SnZrS4 [P3m1] was studied in PET-OMat-S+D3(BJ) (machine-learned potential), where its average volume per atom equals 22.4 Å3/atom.